silicon (space group Fd-3m) with a substitutional nitrogen concentration of 1.5×10²¹ atoms/cm³ (3.12 at.%), neutral impurities periodically arranged on sites of 3m symmetry, undoped crystal's r2SCAN cell dimensions, no spin-orbit interaction | HSE06 on r2SCAN geometries (remark: not checked against measurements; another form is close in energy, and other methods may prefer it) | doping-induced valence band edge shift (aligned at the host cores): -0.050 eV | fraction of spectral weight preserved at the valence band edge: 81 % | N character of the VBM: 3.2 % | VBM exchange splitting ΔEex (minority − majority): -0.039 eV | CBM shift upon doping, with host-core alignment: 0.001 eV | retained spectral weight at the conduction band minimum (CBM): 57 %
gaseous SnH3Ph, name: trihydrido(phenyl)tin | binary-encounter-Bethe (BEB) theory on Hartree-Fock orbitals with an ωB97M-V threshold (remark: not checked against measurements) | Maxwellian-averaged ionization rate coefficient at an electron temperature of 2 eV: 6.1e-16 m³/s | Maxwellian-averaged ionization rate coefficient at an electron temperature of 3 eV: 4.5e-15 m³/s | Maxwellian-averaged ionization rate coefficient at an electron temperature of 5 eV: 2.7e-14 m³/s | Maxwellian-averaged ionization rate coefficient at an electron temperature of 10 eV: 1.3e-13 m³/s
gaseous WS2, name: tungsten disulfide | ωB97M-V without VV10//ωB97X-D3(BJ) (remark: a ground state's spin is unsure) | permanent dipole moment: 3.37 D
a-InGaZnO4 at a low density of 5.53 g/cm³, O atom (bonded to 3 In; 3.06 Å from the defect) at an O vacancy holding one H (charge +1; as H on metal; the missing O was bonded to 2 In and 1 Zn; nearest metals In at 1.9 Å, In at 2.0 Å, In at 3.2 Å, Zn at 3.4 Å and In at 3.4 Å) | r2SCAN meta-GGA (remark: such values missed their lab check; a learned potential made the glass; includes a lasting rearrangement of the glass) | ¹⁷O quadrupolar coupling constant C_Q: 4.46 MHz | asymmetry parameter of the nuclear quadrupole interaction: 0.49
gas-phase dissociative ionization e⁻ + TeH(NMe2) → Te(NMe2)⁺ + H + 2 e⁻ | B2GP-PLYP-D3(BJ)//ωB97X-D3(BJ) (remark: not checked against measurements) | minimum energy thermochemically required for the reaction at 0 K: 9.81 eV
nitrogen substituting for oxygen in amorphous indium gallium oxide with In:Ga = 1:5, at the position of a host O atom formerly bound to Ga (1.84 Å), Ga (1.84 Å) and Ga (1.92 Å) | HSE06 hybrid DFT (remark: a learned potential made the glass; not checked against measurements, and a related check on crystals missed; a single hole may be bound too weakly; one site in one model; includes a lasting rearrangement of the glass) | effective correlation energy U_eff: -0.31 eV
the aqueous reaction HF + Sn(OH)3(OSnF(OH)2) → SnF2(OH)2 + Sn(OH)4, undissociated molecules at 1 mol/L in pure water, no explicit solvent | DLPNO-CCSD(T)/CBS//B3LYP-D4 plus ωB97M-V/SMD solvation (remark: checked against only a few measurements; the continuum hydrates HF too weakly) | ΔG_rxn at 25 °C: -18.9 kJ mol⁻¹
α-Ta2C [P-3m1], r2SCAN structure | HSE06 hybrid DFT | G/A (ballistic) across (0001): 0.377 ×10¹⁵ S/m² | G/A (ballistic) across (10-10): 0.337 ×10¹⁵ S/m² | G/A (ballistic) across (11-20): 0.335 ×10¹⁵ S/m² | G/A (ballistic) across (10-11): 0.353 ×10¹⁵ S/m²
one Fe atom on suspended single-layer 1H-WSe2 with a vacancy cluster of one W plus its six nearest-neighbour Se atoms, landing site, 74 atoms in the sheet supercell | r2SCAN+rVV10 | E_HOMO − E_vac (atom side): -5.26 eV | lowest unoccupied level relative to vacuum on the atom side: -5.11 eV
isolated neutral Ga–Mo atom pair, zero of energy at infinitely separated atoms, lowest electronic state obtained | scalar-relativistic ωB97M-V (remark: not checked against measurements) | V(r = 1.3 Å): 39.27 eV | V(r = 1.4 Å): 25.40 eV | V(r = 1.5 Å): 16.22 eV | V(r = 1.6 Å): 10.21 eV | V(r = 1.8 Å): 3.748 eV | V(r = 2 Å): 1.093 eV
Si3N4 (amorphous, 4.3 NH2 + 4.3 NH per nm²), C atom (bonded to 3 H and Al; one of 2 alike) of intact adsorbed AlMe2(OiPr), adsorbed at an areal density of 0.86/nm² | r2SCAN on r2SCAN+rVV10 geometries (remark: one small patch, and a learned potential made the glass; the surface is metastable, as it has a lower form) | C Bader charge (ground state): -0.66 e | Bader charge on C in the core-hole state, including the charge of the hole: -1.33 e | adsorbate Bader electron gain in the core-hole state (overstates charge transfer): 0.08 | highest minus lowest initial-state C 1s core-level shift (CLS) among like atoms: 0.16 eV
O* on Mo(110) with 1.8 pre-adsorbed CH2CHCH2* per nm², A = 1.12 nm² | rev-vdW-DF2 | q_Bader(ads): -1.10 e | Δφ on adsorption: 0.01 eV | highest adsorbate normal-mode frequency (harmonic approximation): 480 cm-1
clean Ru(0001), N atom (bonded to 2 H and C, and to Ru of the surface) of intact adsorbed BuNH2, adsorbed at an areal density of 0.99/nm² | r2SCAN+rVV10 | d(N–H): 1.02 angstrom | d(N–C): 1.48 angstrom | distance from adsorbate N to the bonded surface Ru atom: 2.21 angstrom | height h above the top non-H atom of the adsorbate-free slab: 2.3 angstrom
isolated neutral S–Ti atom pair, head-on impact, CM-frame energies, lowest electronic state obtained | scalar-relativistic PBE0 (remark: not checked against measurements) | closest-approach distance at 1000 eV: 0.4566 angstrom | closest-approach distance at 3000 eV: 0.2985 angstrom
fluorinated wurtzite ZnO(0001), with 5.6 bridging F per nm², surface O atom (bonded to 4 Zn; 1.7 Å below the surface's top heavy atom; one of 6 alike) | r2SCAN ΔSCF on r2SCAN+rVV10 geometries (remark: its lab check passed, but had no case like this; the slab has an unscreened polarization field; the slab's own field lowers the top's lines by roughly 0.2 eV against the substrate's) | O 1s relative binding energy (substrate line set to zero): 0.03 eV | O 1s CLS in the initial-state approximation, relative to the substrate peak: 0.04 eV
reaction cyclo[CH2CH2CH2CH2CH2CH]* → cyclo[CH2CH2CH2CH2CHCH]* + H* on Si-terminated C49-TiSi2(021) (axes a < c < b) | harmonic transition-state theory on r2SCAN+rVV10//rev-vdW-DF2 (remark: the same calculation in rev-vdW-DF2 missed its lab check on barriers) | log10 of the rate constant of the forward reaction in s⁻¹ at 200 °C: -0.7 | log10 of the rate constant of the forward reaction in s⁻¹ at 300 °C: 1.7 | log10 of the rate constant of the forward reaction in s⁻¹ at 400 °C: 3.5 | log10 of the reverse rate constant in s⁻¹ at 300 °C, per site at unit coverages: 2.3
hexagonal La2O3 [P-3m1], Y on La's site, net spin 1 μB at charge +1 and 0 μB at charge 0 | HSE06 hybrid DFT (remark: such energies were too low in their lab check) | vertical emission energy for radiative capture of an electron by the defect in charge state +1: 3.26 eV
Pca2₁ HfO2 with 6.25% Be on cation sites, compensated by vacancies on 3.12% of O sites, zero pressure, single Hf30Be2O62 SQS realization, uniform (no nucleation or domain walls) switching through the tetragonal phase | HSE06 on r2SCAN+rVV10 geometries (remark: the tetragonal structure is distorted) | calculated VBM–CBM gap (at the transition state): 5.81 eV
gaseous ReO3Br, name: bromotrioxorhenium | binary-encounter-Bethe (BEB) theory on Hartree-Fock orbitals with an ωB97M-V threshold (remark: not checked against measurements; Hartree-Fock's electronic state may differ from DFT's) | Maxwellian-averaged ionization rate coefficient at an electron temperature of 2 eV: 9.6e-17 m³/s | Maxwellian-averaged ionization rate coefficient at an electron temperature of 3 eV: 1.1e-15 m³/s | Maxwellian-averaged ionization rate coefficient at an electron temperature of 5 eV: 9.3e-15 m³/s | Maxwellian-averaged ionization rate coefficient at an electron temperature of 10 eV: 5.8e-14 m³/s
Rh self-adatom on Rh(111) with 25 at.% Bi in the outermost layer | GGA-PBEsol (remark: the added element's arrangement is assumed) | adatom–surface-atom exchange energy: -1.599 eV
Ag [Fm-3m, no. 225], fluorine interstitial defect, lowest-energy site, F coordinated by 6 Ag, relative to gas-phase F2 | r2SCAN meta-GGA (remark: not checked against measurements) | solution energy without ZPE correction: -1.26 eV | ZPE-corrected solution energy: -1.24 eV
amorphous MoO3 with 4.1 OH per nm² (a model of molybdenum's native oxide), reaction RuO4 → RuO4 (which only trades O with the surface, and is left with no bond to it), 1.46 nm² cell, gas at 10 Pa | transition-state theory on rev-vdW-DF2//r2SCAN+rVV10 (remark: this method missed its lab check on sticking probabilities; a product has no bond to the surface, and might desorb; an upper limit; from a constrained structure, not a true saddle; one patch of a glass that a learned potential made; the product can fall back, so it assumes a further step that takes 1 s; with estimated vibrations) | log10(net TOF / s⁻¹) at 150 °C, without competing reactions: -8.5 | log10(net TOF / s⁻¹) at 250 °C, without competing reactions: -9.1 | log10(net TOF / s⁻¹) at 350 °C, without competing reactions: -9.5 | log10(net TOF / s⁻¹) at 450 °C, without competing reactions: -9.7
isolated neutral Y–Tl atom pair, head-on impact, CM-frame energies, lowest electronic state obtained | scalar-relativistic PBE0 (remark: not checked against measurements; lacks spin-orbit coupling, which matters here) | closest-approach distance at 1 eV: 2.291 angstrom | closest-approach distance at 3 eV: 2.132 angstrom | closest-approach distance at 10 eV: 1.856 angstrom | closest-approach distance at 30 eV: 1.565 angstrom | closest-approach distance at 100 eV: 1.245 angstrom
Ni5Al3 intermetallic [Cmmm, no. 65], nickel vacancy, 4-fold Wyckoff position with ..2/m symmetry, setting with a < b | RPBE + dilute-defect thermodynamics (remark: the same calculation in r2SCAN missed its lab check on diffusion in compounds) | apparent activation energy of defect formation at 300 °C in the perfectly stoichiometric compound: 1.07 eV | apparent defect formation energy at 300 °C, 0.2 at.% excess Al: 0.91 eV | apparent defect formation energy at 300 °C, 0.2 at.% excess Ni: 1.22 eV
insertion channel of the gas-phase SiF2 + WO2Cl2 reaction leading to WO2(SiClF2)Cl | ωB97X-D3(BJ) | W–Cl bond distance (reacting bond, first reactant): 2.25 angstrom | W-Cl Mayer BO (reacting bond, reactant 1): 1.09 | Hirshfeld charge q_W in reactant 1: 0.78 e
diamond cubic Si [Fd-3m, no. 227], nickel interstitial defect adjacent to a substitutional boron dopant, charge -1, C3v symmetry, local vibrational mode: the only one found about its light atoms | PBEsol at r2SCAN's lattice (remark: further local modes may be missing) | harmonic wavenumber for a supercell of 64 lattice sites with single-k-point sampling: 723 cm-1
a-InZnO (In:Zn = 1:3), O atom (bonded to 3 In and 1 Zn; 3.56 Å from the defect) at an O vacancy holding two H (charge +2; as one H on metal and a hydroxyl; the missing O was bonded to 1 In and 3 Zn; nearest metals Zn at 1.9 Å, Zn at 1.9 Å, In at 2.4 Å, Zn at 2.5 Å and Zn at 3.0 Å) | LAK on r2SCAN geometries (remark: such values missed their lab check; a learned potential made the glass) | ¹⁷O quadrupolar coupling constant C_Q: -0.93 MHz
clean Cu(111), (cyclopentadienyl)tris(dimethylamido)hafnium adsorbed on a full inhibitor layer of acetylacetone (enol) (bound by Hacac → C5H7O2* + ½ H2; 2.7 per nm²), less one molecule per cell,, supercell area of 1.48 nm² | optB88-vdW//r2SCAN+rVV10 (remark: not checked against measurements) | molecular E_ads, negative for exothermic adsorption: -1.31 eV
CsCl-type NiAl(110) / about 5 Å of melt-quenched TaN / CsCl-type NiAl(110) junction, min. energy over 3 small samples, stack read from bottom to top, orientation relationship: close-packed rows parallel | r2SCAN meta-GGA (remark: a learned potential made the glass; the film has reacted with the leads) | net QTAIM charge per unit area of the lower NiAl: 0.4 e/nm² | Q_Bader/A of the TaN: 0.0 e/nm² | upper-NiAl net Bader charge per unit area: -0.4 e/nm²
hafnium nitride HfN [Fm-3m, no. 225], titanium interstitial defect | RPBE on r2SCAN geometries (remark: not checked against measurements) | solution energy of Ti relative to bulk Ti: 8.84 eV
the gas-phase dissociation Sn(vinyl)2⁻ → Sn(vinyl)⁻ + C2H3 | ωB97M-V//ωB97X-D3(BJ) (remark: not checked against measurements) | D(0 K): 2.82 eV
gaseous HfCp2Cl2⁺, doublet, cation of: dichlorobis(cyclopentadienyl)hafnium | ωB97X-D3(BJ) | length of the shortest bond between central Hf and ligand C: 2.475 angstrom | longest Hf(center)–C(ligand) distance: 2.598 angstrom | Hf–Cl distance (center to ligand): 2.340 angstrom | Cl–Hf–Cl angle: 100 ° | smallest Cl–Hf–Cp bond angle: 107 ° | largest Cl–Hf–Cp(centroid) angle: 111 °